crystal  system  theory  remark  result
clean W(110)  C atom (bonded to 2 H and 2 C; C-C 1.52 Å; one of 3 alike) of intact adsorbed HexSH, θ = 0.88 nm⁻²  PBEsol ΔSCF on r2SCAN+rVV10 geometries  its lab check passed, but had no case like this; at best metastable, as a reacted form is lower  core-level C 1s binding energy (from the Fermi level, calibrated to one measured line) 284.67 eV
wurtzite ZnO  complex formed by the Zn vacancy and Al at the Zn position, charge 0, spin 1/2, about C1 symmetry, nucleus: Zn with 4 O at 1.97 to 1.98 Å, 4.81 Å from the atom with the most spin  DD-PBE0 on HSE06 geometries  the isotropic part lacks core polarization  isotropic ⁶⁷Zn hyperfine coupling a -1.74 MHz; axial ⁶⁷Zn hyperfine coupling b (A∥ = a + 2b) 0.35 MHz
wurtzite AlN with Zn on 16.7% of the cation sites and Hf on 16.7% of the cation sites  (0001) film at -1% biaxial strain, one quasi-random Al32Zn8Hf8N48 cell, single domain  r2SCAN  not checked against measurements  elastic constant C11 330 GPa; elastic constant C12 149 GPa; elastic constant C13 123 GPa; elastic constant C33 289 GPa; elastic constant C44 90 GPa
gas-phase Ru(CO)4(NH3) fragmentation yielding Ru(CO)3(NH3) and CO  -  B2GP-PLYP-D3(BJ)//ωB97X-D3(BJ)  not checked against measurements  bond dissociation energy at 0 K 1.18 eV
dissociative electron attachment to gas-phase Ni(PF3) giving PF3⁻ and Ni  -  CCSD(T)//ωB97X-D3(BJ)  not checked against measurements; some of this molecule's thresholds have a large triples correction  thermochemical threshold energy at 0 K 2.23 eV
gas-phase silylation SiH(N(CH3)2)3 + SiH4 → CH3N(CH3)SiH(SiH3)N(CH3)CH3 + HN(CH3)2  -  r2SCAN-D4//ωB97X-D3(BJ)  not checked against measurements  activation enthalpy at 298 K (from separated reactants, singlet path) 174.0 kJ/mol
the gas-phase dissociative ionization e⁻ + WO2(NH2)2 → WO2(NH2) + NH2⁺ + 2 e⁻  -  CCSD(T)//ωB97X-D3(BJ)  not checked against measurements  thermochemical threshold energy at 0 K 15.40 eV
amorphous sp²-BN  reaction B-N + NH3 → B-NH2 + H-N of one molecule with one B-N bond, one representative bond, d(B–N) = 1.47 Å, forming ∠B–N–B = 110° and 122°, attacked B bound to 3 N, leaving N to 3 B  PBE0-D3(BJ) on r2SCAN+rVV10 geometries  not checked against measurements; the glass is a bond-switching model; other bonds change too  energy of the molecule beside the bond before it reacts (relative to the free gas and the empty glass) -0.87 eV